Compound; Space group; Case; Functional; Remark; Result
CV2; P-3m1; +2% biaxial strain in the (11-20) plane, other dimensions held; r2SCAN; -; "mean distance to the closest neighbouring atom 2.028 Å; minimum distance from C to its nearest neighbors 2.028 Å; first-shell C bond distance (max.) 2.049 Å"
Cu1 Li2 S4 Sb1; #7; (001)-plane biaxial strain: +2%, cell clamped out of plane; r2SCAN; -; "mean distance to the closest neighbouring atom 2.361 Å; minimum distance from S to its nearest neighbors 2.302 Å; first-shell S bond distance (max.) 2.523 Å"
Mn1 Rb1 Sb1; #129; lattice fixed to that of RbMnBi; rev-vdW-DF2; -; "mean distance to the closest neighbouring atom 3.074 Å; mean Sb-site bond distance (CN = 4) 2.783 Å"
rutile MgF2; #136; (110)-plane biaxial strain: +3%, cell clamped out of plane; r2SCAN; -; "mean distance to the closest neighbouring atom 2.015 Å; minimum distance from F to its nearest neighbors 1.990 Å; first-shell F bond distance (max.) 2.050 Å"
Ca1 Hg1 K1 Sb1; #215; lattice fixed to that of KBaHgSb; r2SCAN; -; "mean distance to the closest neighbouring atom 3.441 Å; mean Ca-site bond distance (CN = 8) 3.462 Å"
F6 Hf1 Nb1; #225; (111)-plane biaxial strain: +1%, cell clamped out of plane; r2SCAN; -; "mean distance to the closest neighbouring atom 2.035 Å; minimum distance from F to its nearest neighbors 2.019 Å; first-shell F bond distance (max.) 2.149 Å"
Ag2 Pd4 Zn3; #71; lattice fixed to that of Pd4Cd3Ag2; r2SCAN; -; "mean distance to the closest neighbouring atom 2.730 Å; mean Zn-site bond distance (CN = 12) 2.881 Å"
Co1 Ni1 Rh1 V1; #47; lattice fixed to that of VRhCoPt; PBEsol; doubtful; "mean distance to the closest neighbouring atom 2.601 Å; mean Ni-site bond distance (CN = 12) 2.625 Å"
Mg2 Se5 Zn3; #44; lattice fixed to that of Mg2Zn3S5; HSE06; -; "mean distance to the closest neighbouring atom 2.373 Å; mean Se-site bond distance (CN = 4) 2.389 Å"
Ag3 Mn1; #221; lattice fixed to that of MnPt3; r2SCAN; -; "mean distance to the closest neighbouring atom 2.766 Å; mean Ag-site bond distance (CN = 12) 2.766 Å"
Al2 Ni1 Pt1; #123; lattice fixed to that of RhPtAl2; r2SCAN; -; "mean distance to the closest neighbouring atom 2.632 Å; mean Ni-site bond distance (CN = 12) 2.710 Å"
Nb3 O9 Pb2 Sn1; #65; applied [100]–[001] shear of +2.25%; r2SCAN; -; "mean distance to the closest neighbouring atom 2.188 Å; minimum distance from Sn to its nearest neighbors 2.845 Å; first-shell Sn bond distance (max.) 2.889 Å"